Compound	System	Method	Remark	Quadrupole coupling C_Q of ²H [MHz]	Field-gradient asymmetry η
InGaZnO4 with an amorphous structure	H atom (neighbours In at 1.89 Å (which has 4 O), In at 1.98 Å (5 O); nearest O at 2.65 and 2.82 Å) at an O vacancy holding two H (charge 0; as two H on metals; the missing O was bonded to 2 In and 1 Zn; nearest metals In at 2.0 Å, In at 2.4 Å, Zn at 3.2 Å, Ga at 3.3 Å and Ga at 3.6 Å)	HSE06 on r2SCAN geometries	such values missed their lab check, which had only other elements; a learned potential made the glass	0.036	0.76